{"compound": "trinickel silicide", "space_group": "Pm-3m", "system": "Mo diffusion by exchange with a vacancy, on Ni's site, paired with a vacancy of Ni", "method": "r2SCAN", "net Bader charge of the Mo atom in the transition state [e]": 0.65, "m_Mo at the TS [μB]": 0.42, "transition-state relaxation volume [Å³]": 6.0, "nearest molybdenum-nickel distance at the transition state [Å]": 2.43, "nearest molybdenum-silicon distance at the transition state [Å]": 2.60}
{"compound": "titanium carbosilicide", "space_group": "P6_3/mmc", "system": "Mo diffusion by exchange with a vacancy, on Si's site, paired with a vacancy of Si", "method": "r2SCAN", "net Bader charge of the Mo atom in the transition state [e]": -0.87, "m_Mo at the TS [μB]": 0, "transition-state relaxation volume [Å³]": 2.4, "nearest molybdenum-titanium distance at the transition state [Å]": 2.40, "nearest molybdenum-silicon distance at the transition state [Å]": 2.56}
{"compound": "2H-MoS2", "space_group": "P63/mmc", "system": "N on S's site next to W on Mo's site, 2H polytype, at the measured lattice, charge -1, atom: Mo with 1 N at 2.03 Å and 5 S at 2.41 to 2.42 Å, 2.0 Å from the defect", "method": "r2SCAN", "net Bader charge on Mo in the ground state [e]": 1.39, "Mo Bader charge variation ΔQ with respect to the perfect lattice [e]": 0.13}
{"compound": "bare Mo(110) surface", "system": "surface Mo atom (bonded to 10 Mo, and to 2 C and O of the adsorbate; 0.2 Å above the adsorbate-free surface's top heavy atom) beside the adsorbed product of the step CCTBA → CO* + C11H10Co2O5* (CCTBA dissociates at its Co-C bond), coverage 0.89 per nm²", "method": "r2SCAN on r2SCAN+rVV10 geometries", "remark": "the product may have lower forms", "Mo Bader charge (ground state) [e]": 0.54, "atoms-in-molecules (AIM) charge on Mo with the core vacancy present and its charge counted [e]": 0.08}
{"compound": "an extra Mo atom in amorphous MgAl2O4", "system": "charge +1, mean over cells' lowest sites", "method": "r2SCAN", "remark": "a learned potential made the glass", "Bader charge of Mo [e]": 0.74, "spin moment of the whole cell (N↑ − N↓) [μB]": 4}
{"compound": "bare Co(0001) surface", "system": "Mo atom (bonded to O and 4 Cl, and to 2 Co of the surface) of intact adsorbed MoOCl4, coverage 1.19 per nm²", "method": "r2SCAN on r2SCAN+rVV10 geometries", "remark": "at best metastable, as a reacted form is lower; may include a change of magnetic state", "atoms-in-molecules (AIM) charge on Mo with the core vacancy present and its charge counted [e]": 1.19, "local spin moment ms(Mo) with the core hole present [μB]": 1.59, "extra electrons in the adsorbate's Bader volumes with the core hole relative to the ground state (overestimate of charge transfer)": 1.20}
{"compound": "Mo atom dissolved interstitially in amorphous Ta3N5", "system": "charge +6, mean over cells", "method": "r2SCAN", "remark": "a learned potential made the glass", "Bader charge of Mo at the migration saddle point [e]": 2.17, "total spin moment at the transition state (TS) of the hop [μB]": 0.0, "minimum Mo–neighbour separation at the saddle point of the migration path [Å]": 1.85, "E_strain(TS) of the amorphous host, migration [eV]": 10.18}
{"compound": "clean, distorted cubic TaN(100) surface", "system": "Mo atom (in Cl4MoO; bonded to O and 4 Cl, and to N and 2 Ta of the surface) of reacted MoOCl4 (split into Cl4Mo (on N and Ta) and O (on Ta)), coverage 0.65 per nm²", "method": "r2SCAN on r2SCAN+rVV10 geometries", "remark": "the thin slab distorts; the surface is metastable, as it has a lower form; other products may be lower", "Mo Bader charge (ground state) [e]": 1.38, "atoms-in-molecules (AIM) charge on Mo with the core vacancy present and its charge counted [e]": 1.02, "extra electrons in the adsorbate's Bader volumes with the core hole relative to the ground state (overestimate of charge transfer)": 1.17}
{"compound": "N3Ta4", "space_group": "I4/mmm", "system": "Ta-site Mo (Mo_Ta), vacancy-ordered rock-salt structure, the lowest of the inequivalent sites", "method": "r2SCAN", "Bader charge on Mo [e]": 0.79, "magnetic moment on the Mo atom [μB]": 0, "trace of the relaxation volume tensor [Å³]": -1.8, "closest Mo-N contact [Å]": 2.14}
{"compound": "Mo atom dissolved interstitially in amorphous ZrSiO4", "system": "charge +5, mean over cells' lowest sites", "method": "r2SCAN", "remark": "a learned potential made the glass", "Bader charge of Mo [e]": 2.58, "spin moment of the whole cell (N↑ − N↓) [μB]": 1}